DFT results

Within r2SCAN+D4, CdI2-type zirconium diselenide is found to have a magnetic moment per atom of 0.00 μ_B/atom. AcAgCdSe3 (#63) was studied in r2SCAN, where its magnetic moment per atom equals 0.00 μ_B/atom. Within r2SCAN, Co4BeGaSi2 (#123) is found to have a magnetic moment per atom of 0.00 μ_B/atom. ScRe2 (P63/mmc) was studied in r2SCAN, where its magnetic moment per atom equals 0.00 μ_B/atom. Within r2SCAN, MnRh3P (#129) is found to have a magnetic moment per atom of 0.00 μ_B/atom. Zn2ScSbO6 (#146) was studied in r2SCAN, where its magnetic moment per atom equals 0.00 μ_B/atom. Within r2SCAN, La2NiI2 (P-6m2) is found to have a magnetic moment per atom of 0.18 μ_B/atom. Within r2SCAN, LaInSb2 (#129) is found to have a magnetic moment per atom of 0.00 μ_B/atom. Within r2SCAN, BiI2Cl (#12) is found to have a magnetic moment per atom of 0.00 μ_B/atom. Zr2Ga3 (Fdd2) was studied in r2SCAN, where its magnetic moment per atom equals 0.00 μ_B/atom. Within r2SCAN+rVV10, Sr(ClO2)2 (C2/m) is found to have a magnetic moment per atom of 0.00 μ_B/atom. AgBiSeCl2 (Cmcm) was studied in r2SCAN+D4, where its magnetic moment per atom equals 0.00 μ_B/atom. KNbSe2 (#187) was studied in r2SCAN+rVV10, where its magnetic moment per atom equals 0.00 μ_B/atom. Cu2ZnGa (#59) was studied in r2SCAN, where its magnetic moment per atom equals 0.00 μ_B/atom. CoB2N2 (#156) was studied in r2SCAN (remark: the magnetic order is undecided), where its magnetic moment per atom equals 0.37 μ_B/atom. Within r2SCAN, antifluorite dicalcium silicide is found to have a magnetic moment per atom of 0.00 μ_B/atom. Within r2SCAN, MoGeSi (#63) is found to have a magnetic moment per atom of 0.00 μ_B/atom. Mg2CdZn3 (#166) was studied in r2SCAN, where its magnetic moment per atom equals 0.00 μ_B/atom. Mg(CN)2 (#215) was studied in r2SCAN, where its magnetic moment per atom equals 0.00 μ_B/atom. Ti4O5 (I4/m) was studied in r2SCAN, where its magnetic moment per atom equals 0.00 μ_B/atom. Tl2TeO3 (thallium tellurite) (#31) was studied in r2SCAN, where its magnetic moment per atom equals 0.00 μ_B/atom. KIr2As2 (#139) was studied in r2SCAN+rVV10, where its magnetic moment per atom equals 0.00 μ_B/atom. Within r2SCAN, Mg2Zn3Ga (#194) is found to have a magnetic moment per atom of 0.00 μ_B/atom. LaPdO2Cl (#62) was studied in r2SCAN, where its magnetic moment per atom equals 0.00 μ_B/atom. LaSbSe (#139) was studied in PBEsol, where its magnetic moment per atom equals 0.00 μ_B/atom. CaPt2Al2 (#139) was studied in r2SCAN, where its magnetic moment per atom equals 0.00 μ_B/atom. SrCuSn2 (#63) was studied in r2SCAN, where its magnetic moment per atom equals 0.00 μ_B/atom. BaNdO(BO3) (#189) was studied in PBE0 (remark: 4f moments left out), where its magnetic moment per atom equals 0.00 μ_B/atom. Cs2PbGeI6 (#148) was studied in r2SCAN+rVV10, where its magnetic moment per atom equals 0.00 μ_B/atom. Within r2SCAN, LaAcRu4 (#216) is found to have a magnetic moment per atom of 0.56 μ_B/atom. Within r2SCAN+rVV10, MgZr2I4Cl2 (#164) is found to have a magnetic moment per atom of 0.00 μ_B/atom. tetragonal BaNi2As2 (I4/mmm) was studied in r2SCAN, where its magnetic moment per atom equals 0.00 μ_B/atom.